Calculated properties

gas-phase DEA reaction ZrF4(C2H4) + e⁻ → ZrF3(C2H4)⁻ + F by CCSD(T)//ωB97X-D3(BJ) (remark: not checked against measurements) -> Eth (thermochemical, 0 K) 4.16 eV
aqueous-phase Ge-O bond scission by H3PO4 in the SiGe oxide model cluster Ge(OH)3-OSiH3, associative alternative to the lowest reaction path identified, at 1 M etchant with 4 more explicit waters by ωB97M-V/C-PCM//B3LYP-D4 (remark: this method missed its lab check) -> Gibbs free energy barrier at 25 °C (largest rise from the reactants or any preceding minimum) 71.5 kJ/mol
initially bare anatase TiO2(001) surface at an adsorbed HCl coverage of 10.9 nm⁻², removal of one surface atom as H2O(g), 1.28 nm^2 surface supercell by HSE06//r²SCAN+rVV10 (remark: not checked against measurements; a rebuilt layer, which a real surface needn't reach; an upper bound; may include the layer's own relaxation; the starting surface has a lower form) -> lowest removal energy found among the sites, with any ligands supplied by the surface 0.53 eV
amorphous In2O3, O atom (bonded to 3 In; 2.79 Å from the defect) at interstitial H (charge +1; as a hydroxyl; nearest metals In at 2.5 Å, In at 2.6 Å, In at 2.7 Å, In at 2.8 Å and In at 3.0 Å) by r²SCAN (remark: not checked against measurements; a learned potential made the glass; without the cell's charged background, about 0.2 eV higher per unit of positive charge; with the core hole its sign may differ) -> initial-state ΔBE(O 1s) vs. the O mean in the defect-free film -0.07 eV, initial-state O 1s core-level binding energy shift relative to the same atom in the defect-free structure 0.01 eV
pristine Si(001)(2×1), band of the Si-B stretch of BH2 bonded to Si (one mode per cell) at the reacting site after the step BH3(g) → BH2* + H* (at the two atoms of one dimer (bare Si and bare Si)), supercell cross-section 2.4 nm² by r²SCAN+rVV10 (remark: the product may have lower forms) -> bond length averaged over the stretching bonds 1.945 Å, axial component of the bond's Cartesian interatomic force constant 13.2 eV/Å²
formation of neutral [Au(C2H7NO)(OH)] and H⁺ from the [Au(C2H7NO)(H2O)]⁺ cation in water, ligand, in any protonation state: ethanolamine by ωB97M-V/C-PCM//B3LYP-D4 with no outer waters and a literature proton hydration energy (remark: the same calculation in ωB97M-V/SMD missed its lab check) -> pK_a at 25 °C 2.5
hydroxylated monoclinic HfO2(-111) with terminal and bridging OH densities of 2.3 and 2.3 nm⁻² respectively, band of the skeletal bend at Hf bonded to five O (mixed with the Hf-O stretch of O bonded to C and two Hf; 2 modes per cell) at the reacting site after the step O-H* + Hf(OMe)4 → O-Hf(OMe)3* + MeOH, supercell cross-section 1.3 nm² by r²SCAN+rVV10 (remark: not checked against measurements; the product may have lower forms; less sure, as it couples to atoms that were held) -> out-of-plane IR intensity per cell 16 km/mol
wurtzite Al0.75Sc0.25N carrying Hf on the cation sublattice at 2.08% site occupancy and C on the anion sublattice at 2.08% site occupancy, zero stress, one Al35Sc12HfCN47 SQS supercell, best unconstrained minimum-energy path found for switching 48 f.u. by r²SCAN+rVV10 (remark: not checked against measurements) -> ferroelectric switching energy barrier 68.9 meV per formula unit
quartz (SiO2) [P3221, No. 154], Ga atom occupying a Si lattice site paired with a P atom occupying a Si lattice site, charge +1, spin 1/2, about C1 symmetry, nucleus: P with 4 O at 1.50 to 1.54 Å, part of the defect, 4.32 Å from the atom with the most spin by PBEsol on HSE06 geometries (remark: HSE06, which gave the structure, may spread the hole too far; the isotropic part lacks core polarization; in a test radical the isotropic part was over 25% off the all-electron value) -> ³¹P Fermi contact hyperfine constant -1.60 MHz, ³¹P dipolar HFC A_dip (A∥ = A_iso + 2A_dip) 0.18 MHz
zinc-blende GaP, Si atom occupying a Ga lattice site paired with a Ga vacancy defect, charge -2, atom: P with 1 Si at 2.22 Å and 2 Ga at 2.36 Å, 2.2 Å from the defect by PBEsol ΔSCF on r²SCAN geometries (remark: such values missed their lab check, which had only other elements; one k-point can split like atoms by about 0.3 eV) -> EB(P 2p) − EB(P 2p, perfect crystal) -0.81 eV
Y-doped m-HfO2 (P21/c), 12.5 cat% Y, with 3.12% compensating O vacancies, εxx = εyy = +2% referred to the polar phase's (001) plane, this phase's own lowest-energy orientation, one SQS realization, Hf28Y4O62 by HSE06 on r²SCAN+rVV10 geometries (remark: not checked against measurements) -> relative energy (polar Pca2_1 film = 0) -65.9 meV per formula unit
NbC [Fm-3m], interstitial Ge by optB86b-vdW on r²SCAN geometries (remark: not checked against measurements; it pushes an atom of C off its site) -> Ge defect formation energy (reference: elemental bulk Ge) 7.68 eV
tetragonal SrTiO3 [I4/mcm], Mo on Ti's site, net spin 2 μB at charge 0 and 3 μB at charge -1 by DD-r²SCAN (remark: depends on the cell's size; may include a distortion of the host itself; such barriers missed their lab check, and real ones can be far lower) -> classical barrier for electron capture at charge state 0 (configuration-coordinate diagram) 0.00 eV, Marcus barrier for conduction-band electron capture by the 0 charge state 0.00 eV, Marcus barrier for hole capture in charge state -1 1.71 eV
a free-standing (10-10) film of 6 cation layers cut from wurtzite (P63mc) ZnO, 2×1 cell, bare, doped with 2 N for O and 1 O vacancy per 34 Å² cell, dopants in the second cation layer by r²SCAN+rVV10 (remark: not checked against measurements) -> mean cation-only coordination number of N 4, average nearest-neighbor bond length of N 1.920 Å, average Bader charge of N -1.44 e, shortest N–N distance 3.33 Å, shortest N–V_O distance 3.09 Å, average change in bond vectors far from the dopants 0.01 Å
tetragonal NbAl3 [I4/mmm, No. 139], K diffusion by exchange with a vacancy, on the Al sublattice, in a pair with one Al vacancy by r²SCAN -> Bader charge on K in the most stable configuration 0.48 e, m_K, lowest-energy state 0 μB, defect-induced volume change upon relaxation, lowest-energy state 8.4 Å^3, shortest K–Nb interatomic distance in the most stable configuration 2.62 Å, shortest K–Al interatomic distance in the most stable configuration 2.85 Å
amorphous Ga-Zn oxide (Ga:Zn = 1:2), nearest metal to an H on metal at an O vacancy holding one H (charge -1; with two electrons trapped on metals) by r²SCAN ΔSCF (remark: not checked against measurements; a learned potential made the glass; without the cell's charged background, about 0.2 eV higher per unit of positive charge; some sites may ionize in a larger cell; some sites include a lasting rearrangement of the glass; most sites are probably less stable than at charge +1) -> Ga 2p core-level shift (CLS) averaged over 10 Ga sites and referenced to the mean Ga binding energy in the defect-free film -0.09 eV, lowest Ga 2p binding energy shift among 10 Ga sites with respect to the Ga average in the defect-free film -0.60 eV, highest gallium 2p binding-energy shift among the 10 sites occupied by gallium, with that element's mean in the defect-free film taken as zero 0.67 eV, Zn 2p core-level shift (CLS) averaged over 13 Zn sites and referenced to the mean Zn binding energy in the defect-free film -0.03 eV, lowest Zn 2p binding energy shift among 13 Zn sites with respect to the Zn average in the defect-free film -0.27 eV, highest zinc 2p binding-energy shift among the 13 sites occupied by zinc, with that element's mean in the defect-free film taken as zero 0.28 eV
Si on Ge's site in free-standing monolayer GeSe (puckered) by HSE06 (remark: such values missed their lab check) -> transition level ε(+/0) measured from the VBM -0.06 eV, transition level ε(+/0) measured down from the CBM 1.96 eV, ε(+1/0) − E_vac -5.17 eV
H-loss step CH3CCHC* → CH2CCHC* + H* on the ScSi(010) slab (Sc/Si-terminated, bulk cell edges c < a < b) by RPBE//rev-vdW-DF2 (remark: not checked against measurements) -> ΔE_rxn (species adsorbed separately) 0.54 eV
clean Si0.5Ge0.5(001)-(2×1) with ain-plane = a_Si (ε = −2.0%), reaction Se (adatom) + Si (top layer) → Se (top layer) + Si (adatom) (an adatom's exchange into the top layer), periodic surface cell, 2.36 nm² by transition-state theory on r²SCAN+rVV10 (remark: not checked against measurements; one random arrangement of the alloy) -> log10 of the rate coefficient for crossing the barrier, in s⁻¹, at 400 °C 0.0, log10 of the rate coefficient for crossing the barrier, in s⁻¹, at 600 °C 3.0, log10 of the rate coefficient for crossing the barrier, in s⁻¹, at 800 °C 4.9, log10 of the rate coefficient for crossing the barrier, in s⁻¹, at 1000 °C 6.2
amorphous In-Ga-Zn-O (In:Ga:Zn = 1:1:4), O atom (bonded to 1 In, 1 Ga and 1 Zn; 3.34 Å from the defect) at an O vacancy with one H 3.0 Å away (charge -1; as H on metal; the missing O was bonded to 1 In and 2 Zn; the metals nearest to the vacant site are In at 1.5 Å, Zn at 1.7 Å, Zn at 2.6 Å, Ga at 3.1 Å and Zn at 3.1 Å) by HSE06 on r²SCAN geometries (remark: such values missed their lab check; a learned potential made the glass; metals trap two of the electrons, and in HSE06 such forms are almost never as stable as charge +1) -> NQCC C_Q for ¹⁷O 4.89 MHz
Ge dangling bond back-bonded to three Ge atoms, plus added OH, near the GeO2/Ge(001) interface, z = 1.4 Å into Ge, with z = 0 at interface 2 by HSE06 (remark: one site in one model; the passivant also bonds to other atoms; its depth differs with its charge) -> total spin magnetic moment (q = 0) 0.00 μB
gaseous ZnMe2(PMe3), name: dimethyl(trimethylphosphine)zinc by binary-encounter-Bethe (BEB) theory on Hartree-Fock orbitals with an ωB97M-V threshold (remark: this method missed its lab check) -> maximum total electron ionization cross section σ_max 21.1 Å²
amorphous ternary oxide containing indium and gallium in a mole ratio of 1 to 1, In atom (bonded to 6 O; 3.83 Å from the defect) at an O vacancy holding one H (charge +1; as H on metal; the missing O was bonded to 1 In and 2 Ga; nearest metals Ga at 1.6 Å, In at 2.2 Å, Ga at 2.8 Å, In at 3.4 Å and Ga at 3.6 Å) by HSE06 on r²SCAN geometries (remark: such values missed their lab check, which had only other elements; a learned potential made the glass; includes a lasting rearrangement of the glass) -> ¹¹⁵In nuclear quadrupole coupling constant (C_Q) 367 MHz
C diffusion along the coincidence interface of Ru(0001) with Ti-terminated TiN(111), periodic interface cell with 16:13 surface cells, 13.9° between the lattices, TiN strain 0.3% × 0.3% by r²SCAN (remark: this method missed its lab check; an idealized interface) -> energy barrier for interstitial carbon migration parallel to [2-1-10] 2.56 eV, energy barrier for interstitial carbon migration parallel to [01-10] 2.56 eV
the reaction SiI* + H* → HI* + Si* on Si/Ti-terminated Ti5Si3(0001) by harmonic transition-state theory on rev-vdW-DF2 (remark: this method missed its lab check on barriers; the program warned about an electronic state; a much lower path may exist; the path's real top is probably higher; only an estimate, as no saddle converged) -> lg(kf/s⁻¹) at 200 °C, site-normalised, unit coverages -13.8, lg(kf/s⁻¹) at 300 °C, site-normalised, unit coverages -8.9, lg(kf/s⁻¹) at 400 °C, site-normalised, unit coverages -5.4, log10 of the backward rate constant in site⁻¹ s⁻¹ at 300 °C and unit coverages 8.6
alpha-GaN, Cd atom occupying a Ga lattice site paired with a Ga vacancy defect, total spin moment of 0 μB in the 0 charge state and 1 μB in the -1 charge state, with a metastable structure in the -1 charge state by DD-r²SCAN (remark: the same atoms are lower as another defect) -> transition level ε(0/−) measured from the VBM 2.01 eV, transition level ε(0/−) measured down from the CBM 1.68 eV
SiH2OC(CF3)(CHC(CF3)(O)) adsorbed on Rh(100) by r²SCAN+rVV10//rev-vdW-DF2 (remark: the same calculation in rev-vdW-DF2 missed its lab check; some starts fell apart, so it may be short-lived) -> formation energy against H2O(g), CH4(g), SiH4(g), HF(g) and H2(g) 6.26 eV
aluminum at the coincidence-lattice interface between the (111) face of Cu and the (110) face of W, area per solute 1.11 nm², surface cell ratio 10:8, relative rotation 5.3°, residual W strain -0.3% / -2.3% by r²SCAN (remark: this method missed its lab check; an idealized interface, with no sites tried inside the W; the conductor would break within itself first) -> Rice-Wang change in work of separation per solute atom, solute on the Cu fracture surface (negative if embrittling) 0.03 eV, areal change in interface separation energy caused by the solute, solute left on the Cu surface 0.00 J/m²
the first intermediate in the aqueous cleavage of the Si-N bond of Si(NH2)(OH)2-N(SiH3)2 (a cluster model of silicon nitride) by HF with HCl, 3 further explicit waters, etchant at 1 mol/L, its parts already together, associative path; at this point: adduct by ωB97M-V/SMD//B3LYP-D4 -> Wiberg index of the scissile Si–N bond to the leaving group 0.71, intrinsic atomic orbital (IAO) charge on the Si center 1.86 e, IAO charge on the leaving N -1.34 e, new-bond Si–F Wiberg index 0.49
tetragonal TiAl [P4/mmm, No. 123], L1₀ structure, shear on the (111) plane in the [1-10] direction, all other stress components relaxed by PBEsol (remark: not checked against measurements) -> engineering shear strain at peak shear stress 21 %
the gas-phase ion-pair formation e⁻ + SiEt(NMe2)2 → SiEt(NMe2)⁻ + NMe2⁺ (rearranged) + e⁻ by CCSD(T)//ωB97X-D3(BJ) (remark: not checked against measurements) -> Eth (thermochemical, 0 K) 8.07 eV
adsorbed MeCpPtMe3 on an adsorbate-free Ru(0001) surface, 0.99 intact molecules per nm² by r²SCAN+rVV10 (remark: partly dissociated, with a bond stretched by over 18%; at best metastable, as a reacted form is lower in r2SCAN+rVV10) -> slab deformation energy 0.15 eV, adsorbate contribution to the deformation energy 5.59 eV, adsorbate-slab interaction energy, excluding deformation energies -8.36 eV